Calculated properties

- hexagonal Ta5P6 in P63/mcm, no. 193: PET-OMAD-S (machine-learned potential) E_form -0.63 eV/atom
- hexagonal TaInS2 in P-6m2, no. 187: SevenNet-0 (machine-learned potential) E_form -0.89 eV/atom
- monoclinic Fe5Co2Ni3 in P2/m, no. 10: PET-OMat-S (machine-learned potential) E_form -0.02 eV/atom
- trigonal ordered Ta0.25Nb0.75P in P3m1, no. 156: DFT (PBEsol) E_form -0.17 eV/atom
- trigonal PbZnTe2 in P3m1, no. 156: r2SCAN meta-GGA (remark: doubtful: it includes the strain energy of another functional's geometry) E_form -0.39 eV/atom
- tetragonal CrZrN2 in P4/mmm, no. 123: PET-OMat-S (machine-learned potential) E_form -1.06 eV/atom
- 10H-ZnS in P63mc, started as P63mc (form 1): DFT (PBEsol) E_form -0.83 eV/atom; vs measured: ZnS (β, F-43m): formation enthalpy = -203 kJ/mol, or -1.05 eV/atom
- tetragonal SnPbSi14 in P-42m, no. 111: DFT (PBE) E_form 0.14 eV/atom